Calculated properties

According to r²SCAN+rVV10, SrLaCuSe₂S [Cmcm] has a mean Bader charge on strontium atoms of 1.54 e, a mean Bader charge on lanthanum atoms of 1.82 e, a mean Bader charge on copper atoms of 0.32 e, a mean Bader charge on selenium atoms of -1.20 e and a mean Bader charge on sulfur atoms of -1.27 e.
At the r2SCAN meta-GGA level, Sc₂FeAl₃ [P6₃/mmc] shows a mean Bader charge on scandium atoms of 1.42 e, a mean Bader charge on iron atoms of -1.91 e and a mean Bader charge on aluminum atoms of -0.31 e.
According to r²SCAN+U+rVV10, Mg3MnCl8 [R-3m] has a mean Bader charge on magnesium atoms of 1.74 e, a mean Bader charge on manganese atoms of 1.45 e and a mean Bader charge on chlorine atoms of -0.83 e.
According to r2SCAN meta-GGA, Ca₂Pd₃Zn [R3̄m] has a mean Bader charge on calcium atoms of 1.33 e, a mean Bader charge on palladium atoms of -0.90 e and a mean Bader charge on zinc atoms of 0.03 e.
According to r²SCAN+rVV10, C6H18CoHgN4S5Sb2 [P-1] has a mean Bader charge on sulfur atoms of -0.86 e.
According to r2SCAN meta-GGA, TaCo3In2 [P4/mmm] has a mean Bader charge on tantalum atoms of 1.11 e, a mean Bader charge on cobalt atoms of -0.54 e and a mean Bader charge on indium atoms of 0.25 e.
At the r2SCAN meta-GGA level, Y4Ni2SnGe4 [C2/m] shows a mean Bader charge on yttrium atoms of 1.61 e, a mean Bader charge on nickel atoms of -0.58 e, a mean Bader charge on tin atoms of -0.81 e and a mean Bader charge on germanium atoms of -1.12 e.
According to r2SCAN meta-GGA, SrHgZn₂F₈ [I4̄] has a mean Bader charge on strontium atoms of 1.73 e, a mean Bader charge on mercury atoms of 1.40 e, a mean Bader charge on zinc atoms of 1.49 e and a mean Bader charge on fluorine atoms of -0.76 e.
At the r²SCAN+rVV10 level, Mg2CdZn2Te5 [I-4m2] shows a mean Bader charge on magnesium atoms of 1.60 e, a mean Bader charge on cadmium atoms of 0.59 e, a mean Bader charge on zinc atoms of 0.62 e and a mean Bader charge on tellurium atoms of -1.01 e.
According to r2SCAN meta-GGA, La₄AgIn₁₂ [Im3̄m] has a mean Bader charge on lanthanum atoms of 1.30 e, a mean Bader charge on silver atoms of -0.49 e and a mean Bader charge on indium atoms of -0.39 e.
According to r2SCAN meta-GGA, Sc₄Si₂C [C2/m] has a mean Bader charge on scandium atoms of 1.48 e, a mean Bader charge on silicon atoms of -1.79 e and a mean Bader charge on carbon atoms of -2.33 e.
At the r²SCAN+rVV10 level, C6H6ClN3 [P21/c] shows a mean Bader charge on carbon atoms of 0.46 e, a mean Bader charge on hydrogen atoms of 0.33 e, a mean Bader charge on nitrogen atoms of -1.33 e and a mean Bader charge on chlorine atoms of -0.77 e.
At the r2SCAN meta-GGA level, Y₆ScZn₂ [C2/m] shows a mean Bader charge on yttrium atoms of 0.52 e, a mean Bader charge on scandium atoms of 1.13 e and a mean Bader charge on zinc atoms of -1.94 e.
At the r2SCAN meta-GGA level, CaAg4Ga [F-43m] shows a mean Bader charge on calcium atoms of 1.41 e, a mean Bader charge on silver atoms of -0.30 e and a mean Bader charge on gallium atoms of -0.21 e.
At the r2SCAN meta-GGA level, Au7Al2Sn2 [P-1] shows a mean Bader charge on gold atoms of -0.77 e, a mean Bader charge on aluminum atoms of 1.94 e and a mean Bader charge on tin atoms of 0.76 e.
At the r2SCAN meta-GGA level, PdCuAs6 [C2/m] shows a mean Bader charge on palladium atoms of -0.10 e, a mean Bader charge on copper atoms of 0.28 e and a mean Bader charge on arsenic atoms of -0.03 e.
According to r²SCAN+rVV10, HgAs₂ [C2/m] has a mean Bader charge on mercury atoms of 0.09 e and a mean Bader charge on arsenic atoms of -0.05 e.
At the r2SCAN meta-GGA level, In₂Sn [R3̄m] shows a mean Bader charge on indium atoms of 0.12 e and a mean Bader charge on tin atoms of -0.24 e.
At the r²SCAN+rVV10 level, Hf2TaSe6 [C2/m] shows a mean Bader charge on hafnium atoms of 2.03 e, a mean Bader charge on tantalum atoms of 1.82 e and a mean Bader charge on selenium atoms of -0.98 e.
According to r2SCAN meta-GGA, Cm₅Tc₂O₁₂ [C2/m] has a mean net atomic charge of curium from Bader analysis of 2.13 e, a mean Bader charge on technetium atoms of 2.11 e and a mean Bader charge on oxygen atoms of -1.24 e.
According to r2SCAN meta-GGA, Cm2O2(CN2) [P-3m1] has a mean net atomic charge of curium from Bader analysis of 2.10 e, a mean Bader charge on carbon atoms of 1.73 e, a mean Bader charge on oxygen atoms of -1.34 e and a mean Bader charge on nitrogen atoms of -1.63 e.
At the r²SCAN+rVV10 level, CsK(OH)I [P21/m] shows a mean Bader charge on cesium atoms of 0.81 e, a mean Bader charge on potassium atoms of 0.84 e, a mean Bader charge on oxygen atoms of -1.34 e, a mean Bader charge on hydrogen atoms of 0.50 e and a mean Bader charge on iodine atoms of -0.80 e.
At the r2SCAN meta-GGA level, alpha-Cs2MoO4 [Pnma] shows a mean Bader charge on cesium atoms of 0.89 e, a mean Bader charge on molybdenum atoms of 2.63 e and a mean Bader charge on oxygen atoms of -1.10 e.
At the r²SCAN+rVV10 level, HgIrBr₆ [C2/m] shows a mean Bader charge on mercury atoms of 0.72 e, a mean Bader charge on iridium atoms of 0.82 e and a mean Bader charge on bromine atoms of -0.26 e.
At the r2SCAN meta-GGA level, Zr3Tc2Au [P4/mmm] shows a mean Bader charge on zirconium atoms of 1.44 e, a mean Bader charge on technetium atoms of -1.44 e and a mean Bader charge on gold atoms of -1.44 e.
At the r2SCAN meta-GGA level, Pd5Pt4Ge4 [I4/m] shows a mean Bader charge on palladium atoms of -0.12 e, a mean Bader charge on platinum atoms of -0.46 e and a mean Bader charge on germanium atoms of 0.61 e.
At the r²SCAN+rVV10 level, KPaSe₄ [Cmme] shows a mean Bader charge on potassium atoms of 0.82 e, a mean Bader charge on protactinium atoms of 2.12 e and a mean Bader charge on selenium atoms of -0.74 e.
According to r2SCAN meta-GGA, Ti₃Si₂ [P4/mbm] has a mean Bader charge on titanium atoms of 1.10 e and a mean Bader charge on silicon atoms of -1.65 e.
At the r2SCAN meta-GGA level, Tl₃InF₆ [Fm3̄m] shows a mean Bader charge on thallium atoms of 0.90 e, a mean Bader charge on indium atoms of 2.16 e and a mean Bader charge on fluorine atoms of -0.81 e.
At the r2SCAN meta-GGA level, TbIr2Si2 [P4/nmm] shows a mean Bader charge on terbium atoms of 1.72 e, a mean Bader charge on iridium atoms of -1.99 e and a mean Bader charge on silicon atoms of 1.13 e.
At the r²SCAN+rVV10 level, Mg₂ZnTe₃ [Cc] shows a mean Bader charge on magnesium atoms of 1.60 e, a mean Bader charge on zinc atoms of 0.63 e and a mean Bader charge on tellurium atoms of -1.28 e.
At the r²SCAN+rVV10 level, NdBr2F [R3m] shows a mean Bader charge on neodymium atoms of 2.19 e, a mean Bader charge on bromine atoms of -0.68 e and a mean Bader charge on fluorine atoms of -0.84 e.